SiO₂/Si(111), Si dangling bond (backed by three Si, a centre of the Pb family) near the interface, d_int = 0.8 Å (in Si, from interface #2)
functional: HSE06
remark: one site in one model
M_tot (spin) for charge state +1: 0.00 μ_B
shortest bond length of the Si atom, to Si, charge state +1: 2.312 Å
q_IAO(Si), charge state +1: 0.27 e

C on Si's site near the interface of SiO2 on 4H-SiC(1-100), 1.1 Å into the 4H-SiC from interface 1, at a site bonded to 3 C + 1 O
functional: HSE06
remark: one site in one model
M_tot (spin) for charge state +1: 1 μ_B
length of the shortest bond formed by the C atom, with O, charge state +1: 1.31 Å
q_IAO(C), charge state +1: 0.40 e
Hirshfeld spin population of the most spin-polarized atom, C, charge state +1: 0.55 μ_B